With r2SCAN, we obtain for a Ga atom (bonded to 4 O; 2.57 Å from the defect) at interstitial H (charge +1; as a hydroxyl; nearest metals Zn at 2.5 Å, In at 2.5 Å, Ga at 2.6 Å, Zn at 2.7 Å and Zn at 3.0 Å) in a-InGaZnO (In:Ga:Zn = 5:1:6) (remark: such values missed their lab check; a learned potential made the glass; includes a lasting rearrangement of the glass) a NQCC C_Q for Ga-71 of -19.8 MHz and an asymmetry ηQ of the quadrupole coupling tensor of 0.57.

Calculations on the reaction CF3C2H4SH → C3H4F3S* + H* (by S-H scission) on a-HfO₂ with an OH site density of 6.7 sites/nm² (lateral cell area 1.19 nm², under 10 Pa of gas) with transition-state theory on optB88-vdW//r2SCAN+rVV10 (remark: r2SCAN+rVV10 missed its lab check on sticking probabilities; one patch of a glass that a learned potential made; with estimated vibrations) yield a log10 of the surface reaction rate constant relative to the adsorbed state, k in s⁻¹, T = 250 °C of 12.3.

With r2SCAN+rVV10, we obtain for the reaction Ru(tmm)(CO)3 → Ru(tmm)(CO)2* + CO* (Ru(tmm)(CO)3 = tricarbonyl(trimethylenemethane)ruthenium) at a full inhibitor layer of trimethoxy(propyl)silane (bound by Si(nPr)(OMe)3 → SiC5H13O2* + CH2O* + ½ H2; 2.0 per nm²) on bare W(110) surface (lateral cell area: 1.48 nm²) (remark: not checked against measurements; a spectator ligand has slipped on or left its metal; other bonds change too; the inhibitors move aside, over an unknown barrier) a ΔEr for forming the adsorbed products from the non-interacting reactants of -0.24 eV.

Calculations on C on O's site next to C on O's site in monoclinic ZrO2 (P21/c) (charge +2, on the O site with 3 Zr at 2.05 to 2.16 Å) with r2SCAN yield a 3-atom average of the O net atomic charge (Bader) at 3.2 Å from the defect center of -1.35 e, a QTAIM charge of a single Zr atom 3.3 Å away from the defect centre of 2.65 e, a QTAIM charge of a single O atom 3.6 Å away from the defect centre of -1.30 e, a QTAIM charge of a single O atom 3.9 Å away from the defect centre of -1.33 e and a QTAIM charge of a single O atom 4.0 Å away from the defect centre of -1.33 e.

With r2SCAN+rVV10, we obtain for vacancy-compensated Ca-doped Hf₀.₅Zr₀.₅O₂ in the antipolar Pbca structure, 6.25% Ca on cation sites, 3.12% V_O on O sites (fully relaxed, single Hf₁₅Zr₁₅Ca₂O₆₂ SQS) an effective coordination of Ca atoms of 5.8, a d_mean(Ca), bond length of 2.312 angstrom, an effective coordination of Hf atoms of 6.6, a d_mean(Hf), bond length of 2.123 angstrom, an effective coordination of Zr atoms of 6.6 and a d_mean(Zr), bond length of 2.145 angstrom.

Calculations on an In atom (bonded to 5 O; 3.11 Å from the defect) at interstitial H (charge -1; as H on metal; nearest metals Ga at 1.6 Å, In at 2.7 Å, Zn at 2.8 Å, In at 3.1 Å and Ga at 3.5 Å) in a-InGaZnO (In:Ga:Zn = 2:2:1) with r2SCAN (remark: such values missed their lab check, which had only other elements; a learned potential made the glass; usually not the lowest form at this charge; includes a lasting rearrangement of the glass) yield a quadrupole coupling constant C_Q of ¹¹⁵In of 160 MHz and an asymmetry ηQ of the quadrupole coupling tensor of 0.75.

Calculations on TiF₂* → TiF* + F* on the Si-terminated C54-TiSi₂(111) surface with RPBE//rev-vdW-DF2 yield a reaction barrier measured from the adsorbed reactant of 0.34 eV.

Calculations on the reaction Cl* + H* → HCl(g) (recombinative desorption) at the two atoms of one dimer (Si-Cl and Si-H) on otherwise clean Si(001)-2×1, with one Sb atom just under the site (2.36 nm² cell) with RPBE//r2SCAN+rVV10 (remark: not checked against measurements) yield a reaction energy ΔEr to the isolated products of 2.33 eV.

Calculations on a free-standing (100) film of 6 cation layers cut from brookite (Pbca) TiO2 (indexed on a 9.2 × 5.4 × 5.1 Å cell, with 1 × (3 O replaced by 2 N) on each face per 28 Å² cell) with r2SCAN+rVV10 (remark: not checked against measurements) yield a mean QTAIM charge of the cations in cation plane 1 from the surface (top and bottom averaged) of 2.10 e, a mean QTAIM charge of the cations in cation plane 2 from the surface (top and bottom averaged) of 2.27 e and a mean QTAIM charge of the cations in cation plane 3 from the surface (top and bottom averaged) of 2.34 e.

Calculations on one He atom on free-standing graphene with a six-atom hole (one ring) whose 6 rim atoms are replaced by N with HSE06-D3(BJ) on r2SCAN+rVV10 geometries (remark: r2SCAN+rVV10 missed its lab check on the few such cases measured; partly strain, at r2SCAN+rVV10's lattice constant) yield a relative energy of the membrane-crossing TS (free gas + sheet = 0) of 0.051 eV and a permeation barrier from the physisorbed state of 0.081 eV.

With rev-vdW-DF2, we obtain for the band of the Si-H stretch of SiH bonded to three C (one mode per cell) at the reacting site before the step H* + H* → H2(g) (at an atom of a step's edge and the lower terrace's nearest (C-H and Si-H); with very narrow terraces) on bilayer-stepped, H-terminated 4H-SiC(0001) (lateral cell size 2.6 nm²) (remark: not checked against measurements) an IR band intensity per simulation cell (electric field along the surface normal) of 11 km/mol.

With r2SCAN, we obtain for GaP (gallium monophosphide) (F-43m) (tensile axis ∥ [110], all other σij = 0) a lateral strain in the [001] direction at 1% elongation of -0.4 %, a lateral strain in the [001] direction at 2.5% elongation of -1.1 %, a lateral strain in the [001] direction at 5% elongation of -2.1 %, a lateral strain in the [001] direction at 7.5% elongation of -3.3 %, a lateral strain in the [001] direction at 10% elongation of -4.4 % and a lateral strain in the [001] direction at 12.5% elongation of -5.6 %.